{"formula": "Mg2ZnO3", "sg": "No. 9", "xc": "r2SCAN meta-GGA", "elastic constant (C44) [GPa]": 40.3, "elastic constant (C55) [GPa]": 41.2, "elastic constant (C66) [GPa]": 59.6, "elastic constant (C15) [GPa]": 26.6, "elastic constant (C25) [GPa]": -27.4, "elastic constant (C35) [GPa]": -0.7}
{"formula": "InCrSbO6", "sg": "P42nm", "xc": "r2SCAN+U and HSE06", "elastic constant (C11) [GPa]": 276, "elastic constant (C12) [GPa]": 186, "elastic constant (C13) [GPa]": 152, "elastic constant (C33) [GPa]": 419, "elastic constant (C44) [GPa]": 57.5, "elastic constant (C66) [GPa]": 202}
{"formula": "ordered MgTe0.75S0.25", "sg": "No. 31", "xc": "r2SCAN+rVV10 and r2SCAN", "elastic constant (C11) [GPa]": 64.0, "elastic constant (C12) [GPa]": 36.3, "elastic constant (C13) [GPa]": 30.3, "elastic constant (C22) [GPa]": 63.5, "elastic constant (C23) [GPa]": 30.2, "elastic constant (C33) [GPa]": 68.9}
{"formula": "ZnBeSe2", "sg": "No. 33", "xc": "r2SCAN meta-GGA", "elastic constant (C11) [GPa]": 128, "elastic constant (C12) [GPa]": 49.1, "elastic constant (C13) [GPa]": 33.7, "elastic constant (C22) [GPa]": 131, "elastic constant (C23) [GPa]": 35.2, "elastic constant (C33) [GPa]": 153}
{"formula": "Al4(P2S6)3", "sg": "No. 5", "xc": "r2SCAN+rVV10 and r2SCAN", "elastic constant (C46) [GPa]": -1.8}
{"formula": "Al8SiO14", "sg": "No. 26", "xc": "r2SCAN meta-GGA", "elastic constant (C44) [GPa]": 65.7, "elastic constant (C55) [GPa]": 70.1, "elastic constant (C66) [GPa]": 91.6}
{"formula": "CuGaSnS4", "sg": "No. 82", "xc": "r2SCAN meta-GGA", "elastic constant (C11) [GPa]": 64.1, "elastic constant (C12) [GPa]": 30.1, "elastic constant (C13) [GPa]": 36.9, "elastic constant (C33) [GPa]": 70.9, "elastic constant (C44) [GPa]": 36.7, "elastic constant (C66) [GPa]": 34.3}
{"formula": "Sc2TiVO6", "sg": "No. 146", "xc": "r2SCAN+U and HSE06", "elastic constant (C15) [GPa]": -8.6}
{"formula": "TeO2", "sg": "Fdd2", "xc": "r2SCAN meta-GGA", "elastic constant (C44) [GPa]": 5.0, "elastic constant (C55) [GPa]": 11.6, "elastic constant (C66) [GPa]": 108}
{"formula": "As2TeSe2", "sg": "No. 160", "xc": "r2SCAN+rVV10 and r2SCAN", "elastic constant (C11) [GPa]": 104, "elastic constant (C12) [GPa]": 34.9, "elastic constant (C13) [GPa]": 20.0, "elastic constant (C33) [GPa]": 39.1, "elastic constant (C44) [GPa]": 17.7, "elastic constant (C14) [GPa]": -9.7}
{"formula": "AgCuGa2Te2Se2", "sg": "No. 5", "xc": "r2SCAN+rVV10 and r2SCAN", "elastic constant (C11) [GPa]": 92.7, "elastic constant (C12) [GPa]": 49.3, "elastic constant (C13) [GPa]": 31.5, "elastic constant (C22) [GPa]": 76.4, "elastic constant (C23) [GPa]": 50.5, "elastic constant (C33) [GPa]": 99.7}
{"formula": "HgCd2Se2S", "sg": "No. 36", "xc": "r2SCAN+rVV10 and r2SCAN", "elastic constant (C11) [GPa]": 75.3, "elastic constant (C12) [GPa]": 49.1, "elastic constant (C13) [GPa]": 43.0, "elastic constant (C22) [GPa]": 74.6, "elastic constant (C23) [GPa]": 43.4, "elastic constant (C33) [GPa]": 87.0}
{"formula": "Cs3BiSe3", "sg": "P213", "xc": "r2SCAN+rVV10 and r2SCAN", "elastic constant (C11) [GPa]": 22.2, "elastic constant (C12) [GPa]": 7.4, "elastic constant (C44) [GPa]": 5.1}
{"formula": "SmZrF7", "sg": "No. 4", "xc": "r2SCAN meta-GGA", "elastic constant (C44) [GPa]": 23.6, "elastic constant (C55) [GPa]": 21.9, "elastic constant (C66) [GPa]": 76.2, "elastic constant (C15) [GPa]": 6.1, "elastic constant (C25) [GPa]": 10.8, "elastic constant (C35) [GPa]": -7.7}
{"formula": "SbB2O4F", "sg": "No. 145", "xc": "r2SCAN meta-GGA", "elastic constant (C11) [GPa]": 137, "elastic constant (C12) [GPa]": 33.3, "elastic constant (C13) [GPa]": 41.7, "elastic constant (C33) [GPa]": 217, "elastic constant (C44) [GPa]": 51.8, "elastic constant (C14) [GPa]": -3.3}
{"formula": "CdZnTeSe", "sg": "No. 9", "xc": "r2SCAN+rVV10 and r2SCAN", "elastic constant (C44) [GPa]": 27.8, "elastic constant (C55) [GPa]": 27.9, "elastic constant (C66) [GPa]": 12.3, "elastic constant (C15) [GPa]": 0.4, "elastic constant (C25) [GPa]": 0.9, "elastic constant (C35) [GPa]": 0.3}
{"formula": "ZnGeAsP", "sg": "No. 24", "xc": "r2SCAN meta-GGA", "elastic constant (C44) [GPa]": 63.9, "elastic constant (C55) [GPa]": 62.9, "elastic constant (C66) [GPa]": 62.8}
{"formula": "Nb2Rh2InSb", "sg": "No. 122", "xc": "r2SCAN meta-GGA", "elastic constant (C11) [GPa]": 254, "elastic constant (C12) [GPa]": 124, "elastic constant (C13) [GPa]": 125, "elastic constant (C33) [GPa]": 252, "elastic constant (C44) [GPa]": 69.3, "elastic constant (C66) [GPa]": 70.0}
{"formula": "TiV3O8", "sg": "No. 9", "xc": "r2SCAN+U and HSE06", "elastic constant (C44) [GPa]": 59.2, "elastic constant (C55) [GPa]": 50.2, "elastic constant (C66) [GPa]": 53.9, "elastic constant (C15) [GPa]": -3.8, "elastic constant (C25) [GPa]": -8.1, "elastic constant (C35) [GPa]": -9.0}
{"formula": "GeNb2O6", "sg": "Cc", "xc": "r2SCAN meta-GGA", "elastic constant (C44) [GPa]": 82.4, "elastic constant (C55) [GPa]": 53.5, "elastic constant (C66) [GPa]": 57.5, "elastic constant (C15) [GPa]": 14.0, "elastic constant (C25) [GPa]": 8.5, "elastic constant (C35) [GPa]": 19.3}
{"formula": "CsSmGeS4", "sg": "No. 19", "xc": "r2SCAN+rVV10 and r2SCAN", "elastic constant (C11) [GPa]": 51.9, "elastic constant (C12) [GPa]": 14.9, "elastic constant (C13) [GPa]": 10.4, "elastic constant (C22) [GPa]": 67.1, "elastic constant (C23) [GPa]": 10.7, "elastic constant (C33) [GPa]": 47.0}
{"formula": "Sm3WO6(BO3)", "sg": "P63", "xc": "r2SCAN meta-GGA", "elastic constant (C11) [GPa]": 231, "elastic constant (C12) [GPa]": 99.6, "elastic constant (C13) [GPa]": 92.2, "elastic constant (C33) [GPa]": 230, "elastic constant (C44) [GPa]": 58.8}
{"formula": "zinc succinate", "sg": "No. 5", "xc": "r2SCAN meta-GGA", "elastic constant (C11) [GPa]": 58.9, "elastic constant (C12) [GPa]": 23.9, "elastic constant (C13) [GPa]": 27.5, "elastic constant (C22) [GPa]": 19.3, "elastic constant (C23) [GPa]": 12.5, "elastic constant (C33) [GPa]": 44.4}
{"formula": "Cu2HgSiTe3S", "sg": "No. 8", "xc": "r2SCAN+rVV10 and r2SCAN", "elastic constant (C46) [GPa]": -1.9}
{"formula": "Bi2MgHfO6", "sg": "No. 146", "xc": "r2SCAN meta-GGA", "elastic constant (C15) [GPa]": -0.2}
{"formula": "Cu2FeSnS4", "sg": "P-42m", "xc": "r2SCAN+U and PBEsol+U", "elastic constant (C11) [GPa]": 100, "elastic constant (C12) [GPa]": 68.6, "elastic constant (C13) [GPa]": 62.2, "elastic constant (C33) [GPa]": 96.1, "elastic constant (C44) [GPa]": 40.4, "elastic constant (C66) [GPa]": 45.1}
{"formula": "CuAlSeS", "sg": "No. 9", "xc": "r2SCAN meta-GGA", "elastic constant (C11) [GPa]": 131, "elastic constant (C12) [GPa]": 39.2, "elastic constant (C13) [GPa]": 66.5, "elastic constant (C22) [GPa]": 131, "elastic constant (C23) [GPa]": 66.8, "elastic constant (C33) [GPa]": 111}
{"formula": "AgHgPS4", "sg": "No. 7", "xc": "r2SCAN meta-GGA", "elastic constant (C11) [GPa]": 68.3, "elastic constant (C12) [GPa]": 16.2, "elastic constant (C13) [GPa]": 24.0, "elastic constant (C22) [GPa]": 45.8, "elastic constant (C23) [GPa]": 28.5, "elastic constant (C33) [GPa]": 68.8}
{"formula": "TiVO4", "sg": "Cm", "xc": "r2SCAN+U and HSE06", "elastic constant (C46) [GPa]": -6.5}
{"formula": "BaAg2SnSe4", "sg": "No. 23", "xc": "r2SCAN+rVV10 and r2SCAN", "elastic constant (C44) [GPa]": 13.4, "elastic constant (C55) [GPa]": 15.1, "elastic constant (C66) [GPa]": 19.5}
{"formula": "YScSi2O7", "sg": "C2", "xc": "r2SCAN meta-GGA", "elastic constant (C11) [GPa]": 321, "elastic constant (C12) [GPa]": 96.8, "elastic constant (C13) [GPa]": 118, "elastic constant (C22) [GPa]": 209, "elastic constant (C23) [GPa]": 124, "elastic constant (C33) [GPa]": 229}
{"formula": "MgAl2Te4", "sg": "No. 82", "xc": "r2SCAN+rVV10 and r2SCAN", "elastic constant (C11) [GPa]": 46.1, "elastic constant (C12) [GPa]": 20.0, "elastic constant (C13) [GPa]": 27.5, "elastic constant (C33) [GPa]": 46.6, "elastic constant (C44) [GPa]": 25.9, "elastic constant (C66) [GPa]": 21.0}